Crystal, Symmetry, Theory, Remark, Result, observed
BaAl2O4 (barium aluminate), #5, DFT (PBEsol), -, lattice constant a 8.984 angstrom; lattice constant b 5.189 angstrom; unit cell dimension c 8.871 angstrom; density ρ 4.101 g/cm^3; ⟨dNN⟩ 1.899 angstrom; conventional unit cell angle β 90.59 °, BaAl2O4 (P63): density = 3.99 g/cm³
Fr2KScI6, Fm-3m, SCAN, doubtful: it includes the strain energy of another functional's geometry, ΔHf -1.75 eV/atom, -